DFT results

formula  symmetry  method  result
AsSc2Te(10-17)  R-3m, rhombohedral  r²SCAN+rVV10  work function 3.84 eV
Ag2CdS3SeSi  Pmn21, orthorhombic  an optimally tuned hybrid with spin-orbit coupling  calculated band gap 2.38 eV